Computed values

Calculations on HfNi6Sn in P4/mmm with r²SCAN yield an interband ε2 (3 eV) of 13 and an interband ε2 (5 eV) of 8.8.
With r²SCAN, we obtain for Cu2Sb-type MnFeAs a bulk modulus of 97 GPa.